{"formula": "NaInPu2Cl8", "sg": "No. 10", "xc": "r2SCAN+U", "largest spin moment within a sphere [μB]": 4.70}
{"formula": "K2CrH5", "sg": "No. 123", "xc": "r²SCAN", "mean Bader basin volume (K) [Å³]": 21.3, "mean Bader basin volume (Cr) [Å³]": 11.2, "mean Bader basin volume (H) [Å³]": 12.4}